* MgSi2B12 [Cm]: the study of doping limits (r2SCAN, against HSE06's band edges) EC − EF at the n-type doping limit 0.91 eV, p-type dopability limit above the valence band edge 0.35 eV, lower of the two doping limits, each measured into the gap from its band edge 0.35 eV